Calculated properties

Task: estimate the PBEsol on rescaled r2SCAN geometries result for Cl trapped at a vacancy of Hf in HfB2 (P6/mmm) (remark: not checked against measurements).
Answer: log₁₀ cv for 50% Cl trapping at 100 °C (cv in vacancies per host atom) -107.5, log₁₀ cv for 50% Cl trapping at 400 °C (cv in vacancies per host atom) -60.1 and log₁₀ cv for 50% Cl trapping at 800 °C (cv in vacancies per host atom) -38.1

Q: What does r2SCAN+rVV10 on rescaled r2SCAN geometries give for Cl at a vacancy trap on the Ta sublattice of tantalum mononitride (TaN) (#187) (remark: not checked against measurements; the small cell strains the interstitial, raising its energy)?
A: The log₁₀ cv for 50% Cl trapping at 100 °C (cv in vacancies per host atom) is -80.3, the log₁₀ cv for 50% Cl trapping at 400 °C (cv in vacancies per host atom) is -44.7 and the log₁₀ cv for 50% Cl trapping at 800 °C (cv in vacancies per host atom) is -28.2.